Computed values

* clean (111) surface of rhodium, surface Rh atom (bonded to 9 Rh, and to C and Ru of the adsorbate; 0.2 Å above the adsorbate-free surface's top heavy atom) beside intact adsorbed Ru(EtCp)2, surface concentration Γ = 1.01 nm⁻²: r²SCAN+rVV10 (remark: partly dissociated, with a bond stretched by over 18%) shortest Rh-Rh bond distance 2.66 Å, largest bond length d(Rh–Rh) 2.80 Å, length of the Rh-C bond to the adsorbed species 2.07 Å, length of the Rh-Ru bond to the adsorbed species 2.68 Å